{"formula": "triclinic yttrium aluminum oxide (Y4Al4O11)", "sg": "P1", "xc": "the study of doping limits (r2SCAN, against HSE06's band edges)", "n-type doping limit (E_CBM − EF) [eV]": 1.74}